formula	symmetry	method	ΔE_f [eV atom⁻¹]
monoclinic HfZrCN	P2_1/m, monoclinic	MACE-MPA-0 (machine-learned potential)	-1.4
AgF2H	R-3m	SevenNet-l3i5 (machine-learned potential)	-1.3